DFT results

formula & space group & system & theory & result \\
\hline
tetragonal GaAl$_{2}$P$_{2}$Sb & I$\bar{4}$m2 & pressurized to 3 GPa & PBEsol & theoretical smallest valence-to-conduction band gap at the same k-point 0.946 eV \\
L12 TiIr$_{3}$ & - & -1% (001) biaxial strain & TPSS & average DOS within approximately ±0.2 eV of the Fermi level 0.642 states/eV per atom; average Fermi velocity 4.931 10⁵ m/s \\